Simulation summary

1. gas-phase dissociative electron attachment e⁻ + SiCl2(NMe2) → SiCl(NMe2)⁻ + Cl: PBE0-D3(BJ)//ωB97X-D3(BJ) (remark: not checked against measurements) 0 K thermochemical limit for the reaction 2.51 eV
2. polar orthorhombic (Pca21) ZrO2 with Ba on 6.25% of the cation sites and compensating vacancies on 3.12% of the O sites, stress-free, one quasi-random Zr30Ba2O62 cell, single domain, axis 1 the long one and 3 along the polarization as counted from fluorite: HSE (remark: not checked against measurements) elastic stiffness constant C11 306 GPa, elastic stiffness constant C22 318 GPa, elastic stiffness constant C33 337 GPa, elastic stiffness constant C23 100 GPa, elastic stiffness constant C13 85 GPa, elastic stiffness constant C12 106 GPa
3. gaseous SiClBrI2, name: bromochlorodiiodosilane: PBE0-D3(BJ)//ωB97X-D3(BJ) (remark: not checked against measurements) adiabatic ionization energy (rearranged cation) 9.23 eV, electron affinity (vertical) 0.55 eV, adiabatic electron affinity Eea 1.67 eV, anion VDE 2.79 eV
4. hcp Ru, Ge–vacancy pair moving on the Ru sublattice, path: the lowest for long-range travel: RPBE (remark: a rival form or path lies close; the same calculation in PBEsol missed its lab check) volume of migration, defined as +∂Em/∂p 2.3 Å³, biaxial strain sensitivity of the activation energy for migration, (001) plane, tension positive -80 meV/%, minimum strain derivative of the migration barrier over orientations, uniaxial stress along [100] (tensile strain positive) -67 meV/%, largest (most positive) strain coefficient of the migration energy among orientations, under uniaxial tension along [100] 45 meV/%
5. amorphous Ga2O3 (a-Ga2O3), O atom (bonded to 4 Ga; 3.69 Å from the defect) at an O vacancy holding two H (charge +2; as one H on metal and a hydroxyl; the missing O was bonded to 3 Ga; nearest metals Ga at 1.8 Å, Ga at 1.8 Å, Ga at 2.6 Å, Ga at 3.1 Å and Ga at 3.5 Å): HSE06 on r2SCAN geometries (remark: such values missed their lab check; a learned potential made the glass) ¹⁷O NMR quadrupolar coupling parameter C_Q -4.25 MHz
6. H_i in the W(110)/a-Al2O3/W(110) stack with 6.2 excess O per nm², 3.8 Å inside the electrode from interface 1, 8.8×10¹³ per cm²: LAK (remark: one site in one model; unstable Bader basins) net atomic charge of H from Bader analysis -0.66 e
7. amorphous Ta2O5 with 4.7 OH per square nanometre, following O-H* + MoF6 → O-MoF5* + HF, reaction MoF5* + H2 → MoHF4* + HF, 1.27 nm² cell: rev-vdW-DF2//r2SCAN+rVV10 (remark: not checked against measurements; a lower path may exist; one patch of a glass that a learned potential made; the precursor's own reaction is doubtful; the slab has a lower form) ΔE‡ (from the adsorbed state) 1.45 eV, saddle-point energy relative to the isolated reactants 1.36 eV
8. SiH3N(CH3)2_ads → SiH2N(CH3)2_ads + H_ads on silicon-terminated TiSi2(111) with the C54 structure: harmonic transition-state theory on rev-vdW-DF2 (remark: this method missed its lab check on barriers) log10 of the rate constant of the forward reaction in s⁻¹ at 200 °C 12.9, log10 of the rate constant of the forward reaction in s⁻¹ at 300 °C 12.9, log10 of the rate constant of the forward reaction in s⁻¹ at 400 °C 12.9, log₁₀(k_−1/s⁻¹), reverse step, per site with θ = 1 for each reacting adsorbate, T = 300 °C 8.8, log10 γ at 300 °C, γ = reaction probability per gas-surface collision 0.0
9. Ce-substituted Pca2₁ Hf0.5Zr0.5O2, 12.5% of cation sites, (001) film at 0% biaxial strain, one quasi-random Hf14Zr14Ce4O64 cell: r2SCAN+rVV10 Born effective charge Z* of Ce (average) 5.53 e, Born effective charge Z* of Hf (average) 5.31 e, Born effective charge Z* of Zr (average) 5.39 e, Born effective charge Z* of O (average) -2.69 e
10. gaseous Si(tBu)F2⁺, singlet, cation of: (tert-butyl)difluorosilicon: ωB97X-D3(BJ) Hirshfeld charge on Si 0.86 e, net Hirshfeld charge on the tert-butyl fragment 0.35 e, charge on each fluorine atom by Hirshfeld partitioning -0.10 e
11. gas-phase dissociative ionization e⁻ + Mo(NCMe) → Mo⁺ + MeCN + 2 e⁻, NCMe: acetonitrile: PBE0-D3(BJ)//ωB97X-D3(BJ) (remark: not checked against measurements) 0 K thermochemical limit for the reaction 7.92 eV
12. C2H5* → CH3CH* + H* on W(110): rev-vdW-DF2 d(C–H) at the transition state for the bond being cleaved 1.64 Å, magnitude of the imaginary frequency at the transition state in the rigid-slab approximation 894 cm-1, Q_ads^TS (Bader, net) -0.79 e, ZPE correction to the forward barrier -0.15 eV
13. Hf(NMe2)4 adsorbed on bare cubic TaN(100), distorted, coverage 0.65 per nm², intact: RPA@PBEsol//r2SCAN+rVV10 (remark: not checked against measurements; the thin slab distorts; the surface is metastable, as it has a lower form) adsorption energy E_ads (negative = exothermic) -3.56 eV
14. interstitial N at the coincidence interface of Si-terminated CoSi2(111) with Ru(0001), one solute atom per 0.86 nm², matched at 7:13 surface cells, rotated by 5.2°, Ru strained by 2% and 2%: r²SCAN (remark: not checked against measurements; an idealized interface, with no sites tried inside the Ru; the conductor would break within itself first) free-surface segregation energy from an interstitial site in bulk CoSi2 (negative if bound) (solute on the Ru fracture surface) -2.99 eV
15. shorted MIM structure with TiN(001) plates and a (001)-oriented P4mm KNbO3 insulator, 17 cation planes thick, ending in KO, rock-salt TiN strained to fit the film, abrupt single-domain model, polarity named as it started: r2SCAN+rVV10 (remark: not checked against measurements; the electrode is strained by up to 6.0%; the film lost most of its polarization as it relaxed; carriers spilled into the film in r2SCAN+rVV10, so barriers and fields reflect a pinned band edge, not the interface; rough, as the potential in the film isn't linear) out-of-plane electric field E_film (negative if opposed to the polarization P) 0.1 MV/cm
16. gaseous RuH2(CO)3, name: tricarbonyldihydridoruthenium: binary-encounter-Bethe (BEB) theory on Hartree-Fock orbitals with an ωB97M-V threshold (remark: not checked against measurements; Hartree-Fock's electronic state may differ from DFT's) total electron-impact ionization cross section Q_ion(10 eV) 0.116 Å², total electron-impact ionization cross section Q_ion(12 eV) 0.541 Å², total electron-impact ionization cross section Q_ion(15 eV) 1.72 Å², total electron-impact ionization cross section Q_ion(20 eV) 3.87 Å², total electron-impact ionization cross section Q_ion(30 eV) 8.10 Å², total electron-impact ionization cross section Q_ion(50 eV) 12.0 Å²